Computed values

Within PBEsol ΔSCF on r2SCAN+rVV10 geometries, a surface Ir atom (bonded to 9 Ir, and to Cl of the adsorbate; level with the adsorbate-free surface's top heavy atom; one of 5 alike) beside the adsorbed product of the step WCl5 → WCl4* + Cl* on uncovered (111) face of iridium (0.98 nm⁻² coverage) (remark: its lab check passed, but had no case like this; the product may have lower forms) is found to have a binding energy of the Ir 4f7/2 photoemission line (zero at the Fermi level, calibrated using one measured line) of 60.54 eV and a ΔEB(Ir 4f7/2) relative to the substrate line of -0.27 eV.